We ran TPSS on the NaCl-type BaSe(001) surface (16.4 Å slab) and found that its VBM depth below vacuum is 4.22 eV. As measured, BaSe (cubic, Fm-3m) has an ionisation energy of 4.7 eV (298 K, photoelectric threshold).
When a Pb substitutional on Ag (PbAg) in AgAl4 (space group P-6m2, #187) (25% Pb doping) is calculated with DFT-PBEsol, the DOS within ~0.4 eV of EF is 0.386 states/eV per atom.